compound; space group; case; functional; remark; ¹³C Fermi contact term a [MHz]; anisotropic ¹³C HFC A_aniso (A∥ = A_iso + 2A_aniso) [MHz]
4H-carborundum; P6_3mc; Sc_Si-Cl_C associate, 4H polytype, charge -1, spin 1/2, on the hexagonal site of C and the quasi-cubic site of Si, about C1 symmetry, nucleus: C with 4 Si at 1.88 to 1.89 Å, 4.38 Å from the atom with the most spin; r2SCAN on HSE06 geometries; in a test radical the isotropic part was over 25% off the all-electron value; 23.8; 1.40